[DFT (PBEsol)] tetragonal Mg2SnZnO4 in I4mm, (110)-oriented surface, 6.5 Å slab: CBM depth below vacuum = 2.7 eV
[DFT (r2SCAN)] rhombohedral InAlO3 in R3c, (11-20)-oriented surface, 5.2 Å slab: CBM depth below vacuum = 4.4 eV
[PBE+D3] monoclinic SiS2 in P21/c, isolated sheet, N = 2 layers: CBM depth below vacuum = 3.1 eV
[r2SCAN+D3(BJ)-ATM] Hg2ZnTe3, (010)-oriented slab, slab thickness ca. 13 Å, Miller indices {110} referred to the underlying cubic lattice: CBM depth below vacuum = 4.1 eV
[DFT (PBE)] NaSnP in P63mc, (11-20) surface, 5.8 Å film: CBM depth below vacuum = 3.2 eV
[DFT (PBE)] tetragonal ZrSiO4 in I-4m2, (100)-oriented surface, 5.6 Å slab: CBM depth below vacuum = 2.6 eV
[RPBE] ZnSnO3 in C2/m, (100) surface, 12.6 Å film: CBM depth below vacuum = 5.3 eV
[DFT (PBE)] karrooite (MgTi2O5) in Cmcm, (001)-oriented surface, 15.2 Å slab: CBM depth below vacuum = 3.9 eV
[HSE06@PBE] perovskite BaZrS3 in Pnma, (100) surface, 3.5 Å film: CBM depth below vacuum = 3.5 eV
[HSE06@PBE] monoclinic BeZnSTe in Cm, (010)-oriented surface, 3.9 Å slab: CBM depth below vacuum = 2.5 eV
[DFT (PBEsol)] LaSi2NbO8 in I-4m2, (100) surface, 3.4 Å film: CBM depth below vacuum = 5.3 eV
[DFT (PBE)] trigonal CuInSe2 in P3m1, (11-20)-oriented surface, 4.1 Å slab: CBM depth below vacuum = 4.0 eV [experiment: CuInSe2 (chalcopyrite, I-42d): electron affinity 4.58 eV (300 K)]